{"compound": "Ni₂Rh₅Re", "space_group": "No. 139", "system": "pressurized to 4 GPa", "method": "MACE-MPA-0 (machine-learned potential)", "mean atomic volume [Å³ per atom]": 13}
{"compound": "PdGd₄O₇", "space_group": "No. 12", "method": "PBEsol", "theoretical density [g/cm^3]": 8.718, "average distance from each atom to its closest neighbor [Å]": 2.150, "unit-cell parameter a [Å]": 12.66, "b [Å]": 3.922, "cell parameter along the c axis [Å]": 8.973, "angle between the a and c axes of the conventional cell [deg]": 133.6}
{"compound": "Sc2In2BN5", "space_group": "R3m", "method": "HSE06", "theoretical band-gap energy [eV]": 2.0}
{"compound": "Ta2W3C2N3", "space_group": "Amm2", "system": "-4.5% biaxial strain in the (010) plane", "method": "PBEsol", "remark": "doubtful: the k-mesh, or the interpolation on it, may be too coarse", "density of states within about 0.2 eV of the Fermi energy [states/eV per atom]": 0.184}
{"compound": "MgO₄", "space_group": "No. 10", "method": "LDA", "remark": "doubtful: it includes the strain energy of another functional's geometry", "enthalpy of formation [eV/atom]": -1.0}
{"compound": "CuNi₂Zr₂", "space_group": "No. 15", "method": "r2SCAN+rVV10", "theoretical band-gap energy [eV]": 0.0}
{"compound": "Rh₂PuSi₂", "space_group": "No. 139", "system": "(100) biaxial strain, ε = +1%", "method": "PBEsol", "remark": "not the ground state", "density of states within about 0.2 eV of the Fermi energy [states/eV per atom]": 1.618, "spin polarization around the Fermi energy [%]": 73.73, "largest single-site spin moment (m_max) [μB]": 5.019, "E(ε) − E(0) [meV atom⁻¹]": 2.543, "average in-plane stress (tensile positive) [GPa]": 2.582}
{"compound": "Cd₂SnFe₃", "space_group": "No. 123", "system": "lattice parameters set to Fe₃GaCd₂ values", "method": "PBEsol", "remark": "doubtful", "magneto-crystalline anisotropy energy per atom (positive values indicate an easy axis) [meV atom⁻¹]": -0.097, "magnetocrystalline anisotropy energy density (positive for an easy axis) [MJ/m³]": -1.095}
{"compound": "C₄H₆N₆S₃", "space_group": "No. 15", "method": "LMBJ", "direction-averaged hole mass mh (harmonic mean) [m_e]": 4.044}
{"compound": "In3GaAl2As6", "space_group": "Cm", "method": "r2SCANh", "threshold energy for strong absorption (10 per micrometer) [eV]": 2.508, "reflectance (589 nm) [%]": 31.53, "n(589 nm)": 3.544, "optical extinction coefficient at a wavelength of 589 nm": 0.238, "n(193 nm)": 1.822, "optical extinction coefficient at a wavelength of 193 nm": 2.784}
{"compound": "Li6PO5I", "space_group": "F-43m", "method": "LDA", "enthalpy of formation [eV/atom]": -2.4}
{"compound": "AuNiAg₂", "space_group": "No. 123", "system": "pressurized to 4.5 GPa", "method": "HISS+SOC", "remark": "doubtful: the average over energy may be far from the value at the Fermi level itself, and can even change the other way", "density of states within about 0.2 eV of the Fermi energy [states/eV per atom]": 0.288}
{"compound": "HfSr₂SbO₆", "space_group": "No. 14", "method": "MACE-MPA-0 (machine-learned potential)", "remark": "without LO-TO splitting", "highest-frequency Γ mode without LO–TO splitting [cm^-1]": 667}
{"compound": "Ga₃In₃PSb₅", "space_group": "No. 25", "system": "(001) biaxial strain, ε = -3.6%", "method": "r²SCAN", "unit-cell parameter a [Å]": 5.354, "b [Å]": 5.403, "cell parameter along the c axis [Å]": 10.11, "theoretical density [g/cm^3]": 6.778, "average distance from each atom to its closest neighbor [Å]": 2.756, "shortest Sb nearest-neighbour distance [Å]": 2.615}
{"compound": "Ga₂CuPd", "space_group": "No. 123", "method": "mBEEF", "density of states within about 0.2 eV of the Fermi energy [states/eV per atom]": 0.280, "⟨vF⟩ [10⁵ m/s]": 8.966}
{"compound": "Pt₂Nb₃Hf₃", "space_group": "No. 25", "method": "PET-OMat-S (machine-learned potential)", "lowest optical-branch frequency at the BZ center (negative for an imaginary mode) [cm^-1]": 68.90}